Computed values

| compound | space group | system | theory | result |
|---|---|---|---|---|
| A15 Cr3Si | - | Pd incorporated on the Cr sublattice (Pd_Cr), substitution level 1/24 | hybrid DFT (HSE06) | substitution energy 0.7 eV |
| Sn5As4P | I4/mmm | (100) surface, t_film = 8.0 Å | HISS | work function 5.1 eV |
| tetragonal YC2 | I4/mmm | O incorporated on the C sublattice (O_C), substitution level 1/16 | SevenNet-0 (machine-learned potential) | substitution energy -2.7 eV |
| Hf2MnRh intermetallic | P4/mmm | (110) surface, t_film = 6.7 Å | DFT (PBEsol) | mean distance to the nearest neighbour 2.683 Å; distance between the film's outermost nuclei 4.549 Å; shortest distance between two atoms 2.623 Å |